Calculated properties

According to r²SCAN molecular dynamics, the recoil ejection of SiF2 from the surface of reconstructed a-SiO2 surface with free OH groups, further modified with 5.5 HF per nm² (single trajectory, recoil energy 19.89 eV, whole SiF2 group kicked along the outward surface normal, 2 Si–O bonds to the surface, group's Si atom 2.10 Å below the topmost atom, 1.45 nm² cell, 0 K) (remark: a learned potential made the glass) has a potential energy change at 72.84 fs of 12.16 eV, a potential energy change at 95.34 fs of 13.01 eV, a potential energy change at 119.34 fs of 12.94 eV and a potential energy change at 152.34 fs of 12.73 eV.

According to r²SCAN molecular dynamics, the recoil ejection of GeHSiCl3 from the surface of Si0.5Ge0.5(100)-(2×1):H surface (initially one H per dimer atom) with HCl added at a coverage of 3.3 nm⁻² (collective outward surface-normal recoil of 9.963 eV on GeHSiCl3, 1 Ge-Ge and 1 Ge-Si substrate bonds, Ge 3.46 Å below the highest atom, 1.22 nm² cell, 0 K, one trajectory) has a potential energy change at 178.99 fs of 6.53 eV.

According to r²SCAN molecular dynamics, the recoil ejection of Cl from the surface of GaN(0001) with three Cl for every four top Ga atoms (Cl atom 0.24 Å below the topmost atom, with 2 Cl-Ga bonds to the surface, 4.682 eV recoil along the outward surface normal, 1.05 nm² cell, 0 K, single trajectory) (remark: the fragment may still share charge with the slab where its flight was stopped) has a potential energy change at 10.36 fs of 0.70 eV, a potential energy change at 22.76 fs of 1.75 eV, a potential energy change at 37.51 fs of 2.60 eV, a potential energy change at 54.27 fs of 3.12 eV, a potential energy change at 71.11 fs of 3.38 eV and a potential energy change at 93.56 fs of 3.54 eV.

According to r²SCAN molecular dynamics, the recoil ejection of Si from the surface of bare C54-TiSi2(001) (kick 25° from the outward normal at a random open azimuth to the Si atom, which has 4 Si-Ti and 3 Si-Si bonds to the surface and is outermost, 1.57 nm² cell at 0 K, one trajectory after a recoil of 8.072 eV) has a potential energy change at 8.53 fs of 0.42 eV, a potential energy change at 16.09 fs of 0.91 eV, a potential energy change at 23.94 fs of 1.41 eV, a potential energy change at 32.19 fs of 2.21 eV, a potential energy change at 42.73 fs of 3.25 eV and a potential energy change at 54.36 fs of 3.89 eV.